We ran r2SCAN meta-GGA on a Ti2NbRh3(110) slab (P4/mmm) (6.2 Å film) and found that its surface energy is 2.11 J/m².
We ran HSEsol on La2CN3Cl (Cmmm) and found that its theoretical widest gap near the Fermi level is 2.676 eV and its theoretical gap between filled and empty levels is 2.676 eV.
When the point defect Ti_Co^0 (4-fold site) in inverse spinel Co2TiO4 (Imma) (28-atom cell, from the pure elements) is calculated with DFT (PBEsol) (remark: not the ground state), the formation energy is -5.36 eV.
We ran DFT (PBEsol) on BaCa3Sr2Fe2O12 (P-4) and found that its volume is 13.3 Å³ per atom.
When a LaPdCuSn2(100) slab (P4/nmm) (4.5 Å film) is calculated with DFT (PBEsol), the surface energy is 1.07 J/m².
We ran rVV10 on the point defect F_i^0 in MnTe2S6 (C2/m) (27-atom cell) and found that its net spin moment of the cell is 10 μB and its largest spin moment on one atom is 3.391 μB.
When the point defect Al_Mo in a sheet of NbMoS4 (under +4% of biaxial strain in its plane, 16.7% Al) is calculated with GFN1-xTB (tight binding), the density of states within about 0.4 eV of the Fermi level is 0.837 states/eV per atom.
When Mo substituting for Ga in L12 Fe3Ga (Pm-3m) (1 in 8) is calculated with DFT (PBEsol) (remark: doubtful), the substitution energy is 1.25 eV.
When LaYGaAl (F-43m) is calculated with HSE06 hybrid DFT, the density of states within about 0.4 eV of the Fermi level is 0.334 states/eV per atom.
We ran SOGGA on YRhZn2Cd2 (Imm2) and found that its volume is 17.3 Å³ per atom.
When the point defect Ir_Pt in LaPtAl (Pnma) (1 in 8) is calculated with HSE06 hybrid DFT (remark: doubtful: it includes the strain energy of another functional's geometry), the substitution energy is 0.61 eV.
We ran r2SCAN meta-GGA on a Ca2Fe2Ge2N(010) slab (C2/m) (5.9 Å film) and found that its mean distance to the nearest neighbour is 2.154 Å, its distance between the film's outermost nuclei is 4.282 Å and its shortest distance between two atoms is 1.744 Å.